Pb2LaNbO6 (I4/m); GGA-PBEsol; CBM effective mass 0.33 m_0
AlGaSSe2 (Cc); GGA-PBEsol; CBM effective mass 0.26 m_0
Cs3Rb2LiSb2 (R-3m); rev-vdW-DF2; CBM effective mass 0.15 m_0
Na2GaI3 (Immm); WC (remark: doubtful); CBM effective mass 0.32 m_0
Cd4S2SeTe (I-42m); rSCAN; CBM effective mass 0.11 m_0
CaSnO2S (P4mm); mTASK; CBM effective mass 0.22 m_0
Ba2TlNbO6 (Fm-3m); GGA-PBEsol; CBM effective mass 0.33 m_0
CaZn2P2 (P-3m1); DFT-LDA; CBM effective mass 0.32 m_0